| formula | theory | total energy change from the initial state [eV] |
|---|---|---|
| Si: silicon with 3 B added and 4 Si removed, in charge state −2, structure fad0c8 | PBEsol | -0.48 |